r2SCAN run on amorphous InGaZnO₄ quenched at 3 K/ps, O atom (bonded to 1 In, 1 Ga and 2 Zn; 2.62 Å from the defect) at an O vacancy (charge 0; the missing O was bonded to 2 Ga and 1 Zn; nearest metals Ga at 1.4 Å, Zn at 1.4 Å, Ga at 2.1 Å, Zn at 3.5 Å and Zn at 3.6 Å) (remark: not checked against measurements; a learned potential made the glass; with the core hole its sign may differ) finished: initial-state O 1s core-level binding energy shift relative to the O average in the defect-free film = -0.14 eV, O 1s BE shift (initial state only, same atom, defective minus pristine) = 0.13 eV